1. pristine Si(001)(2×1), band of the Si-H stretch of SiH bonded to Ge and two Si (one mode per cell) at the reacting site after the step Si2H6(g) → Si2H5* + H* (at the two atoms of one dimer (bare Si and bare Ge)), 2.4 nm² cell: GGA-PBEsol (remark: not checked against measurements; the product may have lower forms; rough, from few k-points) infrared intensity (per cell, summed over both in-plane directions) 9.9 km/mol